{"formula": "Fe2CoNi", "sg": "No. 99", "xc": "PET-OMat-S (machine-learned potential)", "volume [Å³/atom]": 11}
{"formula": "Si3GeSn2", "sg": "No. 44", "case": "uniaxial strain ∥ [010]: -1%", "xc": "PBEsol", "lattice constant a [Å]": 4.119, "lattice constant b [Å]": 4.093, "lattice constant c [Å]": 17.64, "density [g/cm³]": 4.405, "mean distance to the nearest neighbour [Å]": 2.493, "shortest distance from Si to its first shell of neighbours [Å]": 2.415}
{"formula": "PTaO4", "sg": "No. 65", "case": "uniaxial strain ∥ [010]: +2%", "xc": "PBEsol", "lattice constant a [Å]": 6.479, "lattice constant b [Å]": 6.685, "lattice constant c [Å]": 2.654, "density [g/cm³]": 7.971, "mean distance to the nearest neighbour [Å]": 1.778, "shortest distance from O to its first shell of neighbours [Å]": 1.689}
{"formula": "TiTe2", "case": "sheet, +1.2% biaxial strain in its plane", "xc": "CHGNet 0.3.0 (machine-learned potential)", "energy relative to the unstrained cell [meV/atom]": 0.620, "mean in-plane stress, positive in tension [N/m]": 0.118}
{"formula": "K2EuIn7", "sg": "No. 63", "xc": "PBE+U", "energy of formation [eV/atom]": -0.3}
{"formula": "CsCl-type MgPd", "sg": "Pm-3m", "xc": "optB88-vdW", "density of states within about 0.2 eV of the Fermi level [states/eV per atom]": 0.408}
{"formula": "MgLiSn", "sg": "No. 216", "xc": "SCAN", "energy of formation [eV/atom]": -0.1}
{"formula": "tetragonal BaTiO3", "sg": "No. 99", "xc": "MS2", "remark": "doubtful: it includes the strain energy of another functional's geometry", "energy relative to the Pm-3m structure [meV/atom]": -1.59}